- triclinic potassium copper bismuth chloride KCu$_2$BiCl$_6$ [P$\bar{1}$], neutral argon interstitial, 30-site supercell: DSH calculated widest gap near the Fermi level 5.082 eV, calculated gap between filled and empty levels 5.082 eV
- monoclinic scandium tantalum niobium oxide Sc$_2$TaNbO$_8$ [C2], nitrogen on the oxygen site (site 4 of 4), 1-in-32 replacement: MS-B86bl net spin moment of the cell 1 μB, largest spin moment on one atom 0.518 μB
- tetragonal intermetallic MoIr$_2$ [I4$_1$/amd], (0 0 1)-oriented surface, 11.5 Å thick film: r2SCAN calculated band gap 0.00 eV
- monoclinic tungsten molybdenum selenide WMo$_4$Se$_{10}$ [Cm], sulfur on the selenium site (site 2 of 10), 1-in-20 replacement: B3LYP calculated widest gap near the Fermi level 1.854 eV, calculated gap between filled and empty levels 1.854 eV [measured: undoped Mo0.8W0.2Se2 (alloy, P63/mmc): smallest direct gap 1.55 eV (single crystal, 300 K, A exciton transition energy, exciton binding not added, piezoreflectance)]